DFT results

amorphous In-Ga-O with In:Ga = 2:1, O atom (bonded to 3 In; to 4 In without the defect; 3.14 Å from the defect) at an O vacancy (charge 0; the missing O was bonded to 2 In and 1 Ga; nearest metals In at 1.7 Å, In at 1.9 Å, Ga at 2.0 Å, In at 3.6 Å and In at 3.8 Å); r²SCAN (remark: not checked against measurements; a learned potential made the glass; with the core hole its sign may differ); initial-state O 1s core-level shift (CLS) from the mean O binding energy in the defect-free film: -0.38 eV; O 1s binding energy shift without final-state effects, relative to the same atom in the absence of the defect: -0.24 eV
amorphous Ga-Zn-O with Ga:Zn = 1:1, O atom (bonded to 1 Ga and 3 Zn; 2.99 Å from the defect) at interstitial H (charge -1; as H on metal; nearest metals Zn at 1.6 Å, Zn at 1.8 Å, Ga at 2.9 Å, Zn at 3.2 Å and Zn at 3.3 Å); r²SCAN (remark: not checked against measurements; a learned potential made the glass; usually not the lowest form at this charge; without the cell's charged background, about 0.2 eV higher per unit of positive charge; with the core hole its sign may differ); initial-state O 1s core-level shift (CLS) from the mean O binding energy in the defect-free film: 0.03 eV; O 1s binding energy shift without final-state effects, relative to the same atom in the absence of the defect: -0.12 eV